DFT results

With r2SCAN, we obtain for Ga₂ZnCoLa (I4̄m2) an E_form of -0.46 eV atom⁻¹.

Calculations on HfSeH₂ (R3m) with RPA@r2SCAN (remark: doubtful: it includes the strain energy of another functional's geometry) yield an E_form of -0.81 eV atom⁻¹.

With HSE06, we obtain for RhTa (P2₁/m) (remark: doubtful: it includes the strain energy of another functional's geometry) an E_form of -0.63 eV atom⁻¹.

With r2SCAN, we obtain for ordered La₂Se₂.₅S₀.₅ (Pm) an E_form of -2.32 eV atom⁻¹.

Calculations on HfTi2In (Pmmm) with HSE06 yield an E_form of -0.07 eV atom⁻¹.

With PET-OMat-S (machine-learned potential), we obtain for InScNa₂I₆ (R3) an E_form of -1.21 eV atom⁻¹.

Calculations on SrGeBr (R-3m) with r2SCAN+rVV10 yield an E_form of -1.54 eV atom⁻¹.

Calculations on VTaN₂ (Cmc2₁) with HSE06 yield an E_form of -1.29 eV atom⁻¹.